Relaxed structures from a DFT study of interstitial Cu at the P core of the 30° Shockley partial in InP (F-43m)

They can include metastable forms and reference structures, such as a clean host or a free molecule. Learned potentials proposed many of the starting structures, and made any amorphous part.

The defect in the dipole's cell (CuIn288P288, charge +1), relaxed in r2SCAN:
577
Lattice="22.3452 -20.4671 0.9988 21.172 20.4671 -0.9253 0 0 16.707" pbc="T T T"
P 13.014 9.797 -0.404
In 27.552 7.218 -0.256
P 27.516 9.776 -0.257
In 15.447 10.637 -0.273
In 29.91 10.643 -0.341
P 17.902 6.389 -0.226
P 25.146 6.373 -0.195
In 20.323 7.228 -0.191
P 20.29 9.783 -0.206
In 22.704 10.628 -0.202
P 15.47 13.196 -0.248
P 22.702 13.185 -0.161
In 17.895 14.044 -0.17
In 25.108 14.033 -0.197
In 25.223 3.818 -0.135
P 17.965 16.601 -0.076
P 25.131 16.592 -0.112
In 20.386 17.467 -0.054
In 15.866 0.442 0.035
In 22.943 0.414 0.024
P 13.525 -0.48 0.14
In 27.999 -2.977 0.235
In 13.553 -3.038 0.293
P 30.534 -7.22 0.393
P 32.978 -3.737 0.369
In 11.177 -6.563 0.481
In 32.956 -6.313 0.485
P 11.225 -4.042 0.486
P 8.739 -7.279 0.62
In 6.345 -3.005 0.737
In 35.418 -2.924 0.85
P 6.389 -0.429 0.88
In 4.041 0.446 1.001
P 42.961 -0.441 1.102
In 40.565 0.423 1.168
P 35.619 -0.393 1.28
P 4.373 2.986 1.263
In 6.814 3.735 1.449
P 6.953 6.356 1.366
In 35.925 3.887 1.52
P 9.98 -0.634 1.633
P 35.968 6.439 1.559
In 9.395 7.223 1.633
P 11.916 2.921 1.742
P 33.521 3.129 1.691
In 31.147 7.287 1.703
P 31.132 9.835 1.73
In 11.81 10.682 1.668
P 14.255 6.386 1.767
P 28.765 6.386 1.827
P 16.66 9.788 1.826
In 26.315 10.624 1.839
In 14.328 3.83 1.853
In 28.829 3.826 1.889
P 21.529 6.376 1.905
In 16.683 7.232 1.853
In 23.942 7.222 1.894
P 23.907 9.779 1.884
In 19.081 10.633 1.882
P 19.094 13.191 1.921
P 26.307 13.182 1.876
In 21.508 14.041 1.937
P 31.264 -0.453 1.98
P 19.189 2.976 1.956
P 26.43 2.969 1.958
In 21.604 3.822 1.97
P 21.563 16.6 2.031
In 23.973 17.458 2.005
P 24.178 -0.441 2.11
In 12.254 0.404 2.148
In 19.351 0.427 2.134
In 26.578 0.416 2.072
P 16.949 -0.427 2.185
P 19.528 -17.484 2.299
In 21.93 -16.621 2.252
P 21.993 -14.062 2.338
In 21.994 -6.389 2.34
P 21.93 -3.836 2.263
In 17.105 -2.981 2.299
In 24.343 -2.991 2.27
In 33.508 0.662 2.334
In 17.196 -13.191 2.4
In 24.395 -13.2 2.35
P 17.201 -10.637 2.427
P 24.441 -10.646 2.372
In 19.607 -9.791 2.377
In 26.854 -9.789 2.427
P 19.584 -7.236 2.358
P 26.857 -7.238 2.386
In 14.754 -6.405 2.447
P 14.71 -3.847 2.408
P 29.235 -3.836 2.357
In 31.655 -2.948 2.395
In 29.281 -6.389 2.462
In 9.965 -3.107 2.475
P 31.737 -10.678 2.566
In 12.375 -9.817 2.565
P 12.357 -7.264 2.606
P 34.167 -7.214 2.601
In 7.533 -6.436 2.716
In 36.604 -6.394 2.829
P 7.559 -3.88 2.774
In 7.838 0.399 2.819
P 36.659 -3.837 2.921
In 39.106 -3.007 3.019
P 2.967 -0.448 3.112
P 39.37 -0.459 3.238
In 0.578 0.429 3.166
In 36.979 0.375 3.35
P 8.166 2.895 3.442
P 37.098 2.959 3.572
P 10.599 6.314 3.739
In 34.773 7.27 3.665
In 10.623 3.735 3.765
In 32.38 3.988 3.806
P 32.344 6.517 3.795
In 13.02 7.222 3.839
P 13.013 9.792 3.775
In 29.927 10.657 3.831
In 27.56 7.235 3.917
P 27.527 9.792 3.918
In 15.441 10.642 3.904
P 15.458 13.203 3.93
P 15.537 2.971 3.978
P 30.037 2.968 3.964
In 17.966 3.819 4.031
In 25.222 3.822 4.038
P 17.894 6.375 3.954
P 25.155 6.378 3.979
In 20.315 7.222 3.988
P 20.29 9.78 3.971
In 22.705 10.63 3.976
P 22.716 13.19 4.014
In 17.884 14.042 4.011
In 25.125 14.044 3.98
In 30.124 0.389 4.108
P 22.819 2.97 4.065
P 17.943 16.599 4.114
P 25.189 16.607 4.063
In 20.362 17.461 4.129
P 27.733 -0.451 4.198
P 20.585 -0.437 4.208
In 15.668 0.424 4.238
In 22.979 0.419 4.189
P 23.117 -17.479 4.343
In 20.722 -2.988 4.346
In 18.314 -16.628 4.397
In 25.527 -16.62 4.363
P 25.625 -14.063 4.424
In 20.788 -13.207 4.435
P 23.208 -7.241 4.436
In 18.378 -6.394 4.449
P 18.32 -3.84 4.38
P 25.565 -3.844 4.379
In 27.985 -2.992 4.42
P 13.227 -0.437 4.372
P 18.385 -14.065 4.475
In 28.039 -13.214 4.494
P 28.101 -10.655 4.504
P 20.811 -10.648 4.463
In 16.001 -9.798 4.527
In 23.221 -9.795 4.46
P 15.976 -7.246 4.519
In 25.626 -6.396 4.465
P 32.991 -3.728 4.543
In 13.479 -2.99 4.476
P 13.602 -10.653 4.621
In 30.527 -9.788 4.634
P 30.536 -7.22 4.569
In 11.116 -6.361 4.67
In 32.957 -6.308 4.661
P 11.06 -3.767 4.686
P 8.734 -7.255 4.795
In 6.431 -3.012 4.91
In 35.458 -2.968 5.021
P 6.735 -0.45 5.003
In 4.291 0.42 5.14
In 33.594 0.655 5.131
P 42.878 -0.446 5.295
In 40.488 0.427 5.373
P 4.445 2.977 5.419
P 35.841 -0.471 5.483
In 6.879 3.813 5.494
P 6.942 6.376 5.567
In 35.951 3.897 5.677
P 35.976 6.446 5.741
In 9.373 7.215 5.791
In 11.803 10.681 5.841
P 11.853 2.889 5.94
P 33.565 3.105 5.863
In 31.14 7.298 5.902
P 31.128 9.842 5.912
In 14.287 3.799 6.04
In 28.817 3.831 6.031
P 14.238 6.362 5.95
P 28.759 6.39 6
In 16.668 7.22 6.029
P 16.654 9.779 5.999
In 26.313 10.616 6.016
P 19.197 2.975 6.13
P 26.42 2.969 6.132
In 21.61 3.821 6.145
P 21.532 6.375 6.08
In 23.944 7.219 6.067
P 23.905 9.775 6.06
In 19.077 10.626 6.056
P 19.096 13.185 6.093
P 26.301 13.171 6.059
In 21.511 14.04 6.107
P 31.471 -0.381 6.183
P 21.573 16.6 6.194
In 23.981 17.471 6.159
P 16.973 -0.437 6.282
P 24.15 -0.446 6.303
In 19.368 0.425 6.269
In 26.541 0.416 6.273
In 21.912 -16.616 6.436
P 21.927 -3.839 6.449
P 19.507 -17.481 6.478
P 22.004 -14.058 6.512
In 24.415 -13.197 6.52
P 24.45 -10.643 6.545
P 19.582 -7.236 6.543
In 21.992 -6.392 6.522
P 14.712 -3.857 6.535
P 29.261 -3.815 6.53
In 17.104 -2.989 6.455
In 24.339 -2.995 6.453
In 17.204 -13.188 6.576
P 17.203 -10.634 6.612
In 19.609 -9.79 6.558
In 26.872 -9.802 6.592
P 26.871 -7.243 6.558
In 14.759 -6.413 6.606
In 29.293 -6.375 6.637
In 31.683 -2.904 6.57
In 12.11 0.399 6.564
P 31.734 -10.682 6.737
In 12.375 -9.826 6.702
P 12.361 -7.275 6.697
P 34.163 -7.215 6.777
In 7.529 -6.458 6.906
In 9.929 -3.107 6.915
In 36.599 -6.399 7.019
P 7.531 -3.909 6.998
P 36.646 -3.843 7.128
In 39.084 -2.994 7.208
P 3.003 -0.432 7.19
In 7.686 0.438 7.231
In 0.606 0.432 7.279
P 39.307 -0.442 7.462
In 36.915 0.455 7.605
P 8.1 2.958 7.593
P 9.938 -0.631 7.74
P 37.096 3.009 7.762
In 34.759 7.282 7.841
P 10.578 6.326 7.911
P 13.01 9.793 7.949
In 10.57 3.749 7.952
In 32.366 3.904 7.954
P 32.352 6.458 7.962
In 13.004 7.223 8.013
In 29.91 10.64 8.014
P 15.564 2.976 8.147
P 30 3.001 8.13
P 17.901 6.388 8.128
In 27.553 7.216 8.098
P 20.289 9.782 8.148
P 27.516 9.773 8.098
In 15.442 10.634 8.08
P 15.468 13.194 8.106
In 30.18 0.454 8.212
P 22.816 2.966 8.246
In 17.979 3.837 8.2
In 25.223 3.817 8.219
P 25.146 6.372 8.159
In 20.322 7.227 8.163
In 22.703 10.626 8.152
P 22.7 13.183 8.192
In 17.893 14.042 8.183
In 25.106 14.029 8.155
P 25.13 16.586 8.239
P 27.786 -0.435 8.344
P 17.963 16.599 8.277
In 20.385 17.465 8.298
P 20.538 -0.433 8.394
In 15.866 0.442 8.388
In 22.943 0.414 8.377
P 23.136 -17.478 8.504
In 25.553 -16.618 8.502
In 20.703 -2.984 8.524
P 13.527 -0.48 8.494
In 18.324 -16.618 8.584
P 25.637 -14.061 8.598
In 20.798 -13.203 8.608
P 20.821 -10.646 8.639
In 23.232 -9.796 8.634
P 23.218 -7.241 8.611
In 18.363 -6.389 8.628
In 25.637 -6.398 8.635
P 18.296 -3.832 8.56
P 25.58 -3.843 8.551
In 13.552 -3.037 8.648
In 27.999 -2.978 8.588
P 18.394 -14.058 8.653
In 28.062 -13.219 8.658
P 28.098 -10.658 8.689
In 15.984 -9.794 8.705
P 15.955 -7.237 8.701
P 30.532 -7.225 8.745
P 32.977 -3.739 8.722
P 13.574 -10.627 8.8
In 30.522 -9.794 8.805
In 11.179 -6.571 8.838
In 32.953 -6.316 8.838
P 11.23 -4.054 8.846
P 8.739 -7.283 8.975
In 6.346 -3.015 9.09
In 35.417 -2.925 9.204
P 6.392 -0.449 9.222
In 4.058 0.461 9.346
P 42.958 -0.443 9.452
In 40.563 0.423 9.52
P 35.619 -0.393 9.634
P 4.407 2.998 9.601
In 6.853 3.829 9.653
P 6.928 6.385 9.775
In 35.925 3.887 9.874
P 35.968 6.439 9.912
P 9.986 -0.642 9.982
P 33.521 3.128 10.044
In 9.367 7.216 9.971
In 11.804 10.68 10.018
P 11.902 2.924 10.078
P 14.252 6.385 10.116
In 31.147 7.287 10.057
P 31.132 9.834 10.085
In 14.316 3.829 10.2
In 28.829 3.825 10.243
P 28.764 6.386 10.182
In 16.679 7.231 10.205
In 23.942 7.222 10.247
P 16.659 9.788 10.178
P 23.907 9.778 10.237
In 19.081 10.633 10.235
In 26.315 10.623 10.193
P 26.307 13.181 10.229
P 31.264 -0.453 10.334
P 19.189 2.975 10.309
P 26.43 2.968 10.311
In 21.604 3.822 10.323
P 21.53 6.376 10.258
P 19.093 13.19 10.274
In 21.507 14.041 10.29
In 26.578 0.415 10.425
P 21.563 16.599 10.383
In 23.972 17.458 10.351
P 16.95 -0.427 10.539
P 24.178 -0.443 10.462
In 12.253 0.41 10.496
In 19.352 0.426 10.488
In 21.927 -16.62 10.602
P 21.93 -3.837 10.615
In 24.344 -2.992 10.621
P 19.525 -17.484 10.652
P 22.004 -14.063 10.688
In 17.197 -13.192 10.75
In 24.413 -13.208 10.686
P 24.447 -10.652 10.725
In 19.608 -9.792 10.727
P 26.86 -7.251 10.739
P 19.584 -7.237 10.711
In 21.995 -6.391 10.69
P 29.234 -3.838 10.71
In 17.105 -2.981 10.653
In 31.654 -2.949 10.747
In 33.508 0.662 10.687
P 17.202 -10.638 10.78
In 26.866 -9.807 10.766
In 14.753 -6.405 10.802
In 29.28 -6.392 10.813
P 14.71 -3.847 10.763
In 9.968 -3.109 10.829
P 31.733 -10.681 10.915
In 12.375 -9.819 10.921
P 12.357 -7.267 10.964
P 34.166 -7.215 10.954
In 7.534 -6.438 11.071
P 7.562 -3.883 11.129
In 7.836 0.41 11.141
In 36.602 -6.396 11.182
P 36.659 -3.838 11.274
In 39.105 -3.008 11.372
P 2.964 -0.447 11.447
In 0.575 0.428 11.513
P 39.37 -0.459 11.591
In 36.978 0.374 11.703
P 8.174 2.917 11.703
P 37.098 2.959 11.926
In 34.773 7.27 12.018
In 10.626 3.735 12.112
P 10.599 6.314 12.078
P 32.345 6.516 12.149
P 13.014 9.792 12.126
In 32.38 3.988 12.16
In 13.021 7.223 12.187
In 29.927 10.658 12.186
P 15.534 2.971 12.325
P 30.037 2.968 12.318
P 17.895 6.375 12.305
P 25.155 6.379 12.333
In 20.316 7.223 12.34
In 27.56 7.236 12.271
P 20.291 9.78 12.324
P 27.527 9.793 12.273
In 15.442 10.642 12.256
In 22.706 10.631 12.328
P 15.458 13.203 12.283
In 25.126 14.047 12.331
P 22.819 2.97 12.418
In 17.964 3.819 12.382
In 25.222 3.822 12.392
P 22.717 13.192 12.367
In 17.884 14.042 12.365
P 25.189 16.612 12.413
In 22.98 0.418 12.542
In 30.124 0.389 12.462
P 17.943 16.599 12.467
In 20.362 17.461 12.481
P 27.733 -0.451 12.552
P 20.585 -0.437 12.561
In 15.669 0.426 12.59
P 23.118 -17.48 12.691
In 25.529 -16.623 12.682
P 18.321 -3.84 12.733
P 25.565 -3.844 12.73
In 20.723 -2.989 12.699
P 13.227 -0.435 12.721
In 18.314 -16.629 12.751
P 18.384 -14.066 12.826
P 25.608 -14.066 12.792
In 20.786 -13.207 12.778
In 28.01 -13.202 12.815
P 20.811 -10.648 12.815
In 23.221 -9.795 12.805
P 23.208 -7.241 12.787
In 18.379 -6.394 12.802
In 25.625 -6.396 12.81
In 13.479 -2.988 12.83
In 27.985 -2.992 12.772
P 28.097 -10.649 12.876
In 16.001 -9.799 12.879
P 15.977 -7.247 12.872
P 30.535 -7.221 12.922
P 32.991 -3.728 12.897
P 13.603 -10.654 12.976
In 30.527 -9.789 12.979
In 11.116 -6.358 13.026
In 32.957 -6.308 13.012
P 11.059 -3.762 13.043
P 8.734 -7.253 13.151
In 6.432 -3.007 13.258
P 6.727 -0.433 13.335
In 35.458 -2.968 13.374
In 4.273 0.404 13.482
In 33.595 0.655 13.485
P 42.879 -0.445 13.646
In 40.488 0.426 13.726
In 6.844 3.74 13.713
P 35.841 -0.471 13.836
P 4.416 2.964 13.762
P 6.951 6.375 13.939
In 35.951 3.896 14.031
P 35.976 6.445 14.094
In 9.408 7.233 14.131
P 33.565 3.105 14.217
In 11.812 10.686 14.193
P 11.856 2.892 14.289
P 14.242 6.364 14.298
In 31.141 7.298 14.255
P 31.129 9.843 14.266
In 14.295 3.801 14.391
In 28.817 3.831 14.384
P 21.532 6.376 14.433
P 28.759 6.391 14.354
In 16.673 7.221 14.38
In 23.944 7.22 14.421
P 16.655 9.78 14.351
P 23.907 9.777 14.413
In 19.079 10.627 14.41
In 26.314 10.62 14.37
P 19.096 13.185 14.446
P 26.301 13.177 14.412
P 31.472 -0.38 14.536
P 19.196 2.975 14.482
P 26.42 2.97 14.485
In 21.61 3.821 14.498
In 21.511 14.04 14.461
P 21.571 16.599 14.548
In 23.978 17.466 14.512
P 16.972 -0.436 14.636
In 19.368 0.425 14.622
In 26.541 0.416 14.626
P 24.15 -0.445 14.656
P 19.51 -17.482 14.831
In 21.915 -16.618 14.786
P 21.927 -3.838 14.802
In 17.106 -2.989 14.808
In 24.339 -2.993 14.805
P 21.984 -14.059 14.865
In 17.203 -13.188 14.928
In 24.383 -13.188 14.864
P 24.441 -10.636 14.9
In 19.608 -9.79 14.909
In 26.855 -9.779 14.937
P 19.582 -7.236 14.896
P 26.866 -7.226 14.912
In 21.992 -6.391 14.873
P 14.713 -3.856 14.888
P 29.261 -3.813 14.883
In 31.684 -2.903 14.923
In 12.118 0.404 14.914
P 17.203 -10.634 14.965
In 14.76 -6.412 14.959
In 29.293 -6.372 14.989
P 31.739 -10.672 15.09
In 12.376 -9.824 15.056
P 12.361 -7.273 15.052
P 34.165 -7.212 15.131
In 7.529 -6.45 15.259
In 9.924 -3.086 15.266
In 36.601 -6.397 15.372
P 7.529 -3.896 15.351
P 36.647 -3.842 15.482
P 2.999 -0.435 15.544
In 39.085 -2.993 15.562
In 0.603 0.433 15.632
In 7.656 0.429 15.572
P 39.309 -0.441 15.816
In 36.916 0.454 15.958
P 8.114 2.999 15.983
Cu 7.413 5.248 15.95
P 9.927 -0.597 16.097
P 37.097 3.009 16.116
In 34.761 7.282 16.195
In 10.617 3.746 16.326
In 32.366 3.904 16.308
P 10.592 6.328 16.267
P 32.354 6.458 16.315
In 13.025 7.23 16.365
P 15.565 2.977 16.5
P 30 3.001 16.483
In 30.18 0.454 16.565
P 22.816 2.967 16.599
In 17.981 3.838 16.553
P 20.538 -0.432 16.747
P 27.787 -0.434 16.698
P 23.141 -17.475 16.858
In 18.325 -16.619 16.937
In 25.559 -16.614 16.857
P 18.297 -3.832 16.913
P 25.579 -3.835 16.906
In 20.704 -2.984 16.877
P 18.387 -14.058 17.008
P 25.591 -14.056 16.951
In 20.788 -13.202 16.965
In 27.956 -13.127 17.007
P 20.816 -10.645 16.994
P 28.097 -10.604 17.042
In 23.224 -9.791 16.989
P 23.215 -7.237 16.965
In 18.364 -6.389 16.982
In 25.631 -6.388 16.99
In 15.985 -9.794 17.058
P 15.957 -7.237 17.054
P 13.575 -10.627 17.153
In 30.542 -9.786 17.163
